According to PBE, trigonal ScInBN3 [P3m1, #156] has a direction-averaged hole mass m_h (harmonic mean) of 0.643 m_0.
According to PBEsol, zinc-blende Sn0.5Ge0.5 (at 4 GPa) has a mean atomic volume of 27 A^3/atom.